Formula & System & Method & Remark & Quadrupole coupling C_Q of ¹¹⁵In [MHz] & Field-gradient asymmetry η \\
\hline
low-density non-crystalline InGaZnO$_4$ (mass density 4.75 g/cm³) & In atom (bonded to 5 O; 3.54 Å from the defect) at an O vacancy holding two H (charge +2; as one H on metal and a hydroxyl; the missing O was bonded to 1 In and 3 Zn; nearest metals Zn at 1.9 Å, In at 1.9 Å, Zn at 2.0 Å, Zn at 3.1 Å and Zn at 3.2 Å) & r²SCAN & such values missed their lab check, which had only other elements; a learned potential made the glass & 247 & 0.82 \\